Computed values

inverse perovskite Ti<sub>3</sub>AlN by r2SCAN meta-GGA => mass density 4.41 g/cm³, energy above the convex hull of competing phases 54 meV per atom, atomisation energy per atom 5.52 eV/atom, DOS at the Fermi level 0.78 per eV per atom
monoclinic AgSbS<sub>2</sub> (C2/c) by r2SCAN+rVV10 => mass density 5.25 g/cm³, energy above the convex hull of competing phases -4 meV per atom, atomisation energy per atom 3.29 eV/atom [experiment: density 5.26 g/cm³ (miargyrite)]
Ti<sub>6</sub>Sn<sub>2</sub>As (P-62m) by r2SCAN meta-GGA => mass density 6.18 g/cm³, energy above the convex hull of competing phases 0 meV per atom, atomisation energy per atom 4.73 eV/atom, DOS at the Fermi level 0.55 per eV per atom
Ta<sub>3</sub>Nb<sub>2</sub>Re (Cmmm) by r2SCAN meta-GGA => mass density 14.64 g/cm³, energy above the convex hull of competing phases 25 meV per atom, atomisation energy per atom 7.56 eV/atom, DOS at the Fermi level 0.95 per eV per atom
NiVO<sub>4</sub> (C2/c) by r2SCAN meta-GGA => mass density 4.35 g/cm³, energy above the convex hull of competing phases 61 meV per atom, atomisation energy per atom 5.30 eV/atom
O3-NiO<sub>2</sub> by r2SCAN+U => mass density 4.89 g/cm³
HfAuGa (P-6m2) by r2SCAN meta-GGA => mass density 13.60 g/cm³, energy above the convex hull of competing phases 12 meV per atom, atomisation energy per atom 4.78 eV/atom, DOS at the Fermi level 0.29 per eV per atom
ZrMo2O8 (P-3m1) by r2SCAN meta-GGA => mass density 3.71 g/cm³, energy above the convex hull of competing phases 6 meV per atom, atomisation energy per atom 6.14 eV/atom [experiment: ZrMo2O8 (phase not stated): density 3.9 g/cm³]
Pb<sub>15</sub>Tm<sub>8</sub>CdSb<sub>8</sub>O<sub>48</sub> (P1) by r2SCANh => mass density 9.41 g/cm³, energy above the convex hull of competing phases 27 meV per atom
Na3ZnF6 (P21/c) by r2SCAN+rVV10 => mass density 3.44 g/cm³, energy above the convex hull of competing phases -1 meV per atom, atomisation energy per atom 3.65 eV/atom
Au<sub>8</sub>CrO<sub>4</sub>(AsO<sub>4</sub>)<sub>7</sub> (C2) by r2SCAN meta-GGA => mass density 5.93 g/cm³, energy above the convex hull of competing phases 7 meV per atom, atomisation energy per atom 3.76 eV/atom
ordered Mg<sub>0.75</sub>Cd<sub>0.25</sub>S (P-4m2) by r2SCAN+rVV10 => mass density 2.82 g/cm³, energy above the convex hull of competing phases 45 meV per atom, atomisation energy per atom 3.81 eV/atom
FeHf<sub>7</sub>Zr<sub>8</sub>O<sub>32</sub> (I-42m) by r2SCAN meta-GGA => mass density 7.83 g/cm³, energy above the convex hull of competing phases 58 meV per atom, atomisation energy per atom 7.43 eV/atom
Hf<sub>3</sub>CuO (Cmcm) by r2SCAN meta-GGA => mass density 12.97 g/cm³, energy above the convex hull of competing phases 31 meV per atom, atomisation energy per atom 6.37 eV/atom, DOS at the Fermi level 0.77 per eV per atom
Cd<sub>8</sub>Zn<sub>23</sub>PtTe<sub>32</sub> (P-42m) by r2SCAN+rVV10 => mass density 5.85 g/cm³, energy above the convex hull of competing phases 42 meV per atom, atomisation energy per atom 2.60 eV/atom, DOS at the Fermi level 0.00 per eV per atom
Cd<sub>2</sub>GeAs<sub>4</sub> (Pnma) by r2SCAN meta-GGA => mass density 5.72 g/cm³, energy above the convex hull of competing phases 2 meV per atom, atomisation energy per atom 2.65 eV/atom
ScWSi (P-62m) by r2SCAN meta-GGA => mass density 8.49 g/cm³, energy above the convex hull of competing phases 199 meV per atom, atomisation energy per atom 5.94 eV/atom, DOS at the Fermi level 0.70 per eV per atom
DyFeO<sub>3</sub> (Pnma) by r2SCAN meta-GGA => mass density 7.92 g/cm³, energy above the convex hull of competing phases -7 meV per atom [experiment: density 7.82 g/cm³ (perovskite, from unit-cell volume)]
layered perovskite K<sub>2</sub>MgF<sub>4</sub> by r2SCAN meta-GGA => mass density 2.88 g/cm³, energy above the convex hull of competing phases -3 meV per atom, atomisation energy per atom 4.39 eV/atom [experiment: density 2.88 g/cm³ (pycnometry)]
hexagonal RbMgF<sub>3</sub> (P6<sub>3</sub>/mmc) by r2SCAN meta-GGA => mass density 4.00 g/cm³, energy above the convex hull of competing phases -13 meV per atom, atomisation energy per atom 4.55 eV/atom
Ba<sub>2</sub>Ca<sub>2</sub>Bi<sub>3</sub> (C2/m) by r2SCAN+rVV10 => mass density 5.80 g/cm³, energy above the convex hull of competing phases 45 meV per atom, atomisation energy per atom 3.46 eV/atom
ordered As<sub>2</sub>Te<sub>1.5</sub>Se<sub>1.5</sub> (Cm) by optB86b-vdW => mass density 5.93 g/cm³, energy above the convex hull of competing phases 2 meV per atom
InOsO<sub>4</sub> (P2<sub>1</sub>/c) by r2SCAN meta-GGA => mass density 8.64 g/cm³, energy above the convex hull of competing phases 1 meV per atom, atomisation energy per atom 5.05 eV/atom
GdICl<sub>2</sub> (P2<sub>1</sub>/m) by r2SCAN meta-GGA => mass density 4.89 g/cm³, energy above the convex hull of competing phases 14 meV per atom, atomisation energy per atom 4.23 eV/atom